Simulation summary

Within ωB97X-D3(BJ), gaseous Mo(CO)5(SMe2)⁻ (doublet, in loosely held pieces, anion of: pentacarbonyl(dimethyl sulfide)molybdenum) is found to have an E_ZPE of 3.193 eV.

Within ωB97X-D3(BJ), gaseous Cr(C6H6)(CO)2⁺ (quartet, cation of: (benzene)dicarbonylchromium) is found to have an E_ZPE of 3.291 eV.

Within ωB97X-D3(BJ), gaseous V(NHMe)4 (name: tetrakis(methylamido)vanadium) is found to have an E_ZPE of 5.895 eV.

gaseous Pt(CO)3(CNMe)⁻ (doublet, in loosely held pieces, anion of: tricarbonyl(methyl isocyanide)platinum) was studied in ωB97X-D3(BJ), where its E_ZPE equals 1.872 eV.

Within ωB97X-D3(BJ), gaseous Hf(SiH3)(NMe2)3 (name: tris(dimethylamido)(silyl)hafnium) is found to have an E_ZPE of 7.349 eV.

Within ωB97X-D3(BJ), gaseous PtHMe(cod)⁺ (doublet, cation of: (1,5-cyclooctadiene)hydrido(methyl)platinum) is found to have an E_ZPE of 6.218 eV.

gaseous ScCl3(py) (name: trichloro(pyridine)scandium) was studied in ωB97X-D3(BJ), where its E_ZPE equals 2.605 eV.

Within ωB97X-D3(BJ), gaseous YCl2(NEt2)⁺ (doublet, cation of: dichloro(diethylamido)yttrium) is found to have an E_ZPE of 3.791 eV.